Calculated properties

Fe₂CoNi (space group P4/mmm), -2.25% axial strain along [100] at fixed cross-section | rev-vdW-DF2 | density of states at the Fermi level: 1.262 states/eV per atom | average vF: 2.692 10⁵ m/s | spin polarisation near the Fermi level: -12.04 % | maximum site-projected spin moment: 2.346 μ_B